GGA-PBEsol predicts that TaNbO5 (space group Pmc21) (uniaxial strain ε = -4.5% along [100]) has a hole mass (harmonic mean over directions) of 1.584 m_e and a uniaxial stress, positive in tension of -13.04 GPa.